First-principles data

According to r2SCAN with a full core hole, an O atom (neighbours Ga at 1.90 Å (which has 6 O), In at 2.03 Å (4 O), In at 2.09 Å (6 O)) in amorphous InGaZnO4 (defect-free, quenched sample 4, 1 eV broadening, energy scale calibrated to ZnO's measured peak) (remark: such values missed their lab check; a learned potential made the glass) has an onset of the O K-edge absorption (where the cross-section reaches 0.25 Mb) of 531.60 eV, a centroid of the O K-edge absorption (over 528 to 548 eV) of 538.74 eV, a peak energy of the O K-edge absorption (1st of 3 peaks) of 532.9 eV, a peak energy of the O K-edge absorption (2nd of 3 peaks) of 535.2 eV and a peak energy of the O K-edge absorption (3rd of 3 peaks) of 539.8 eV.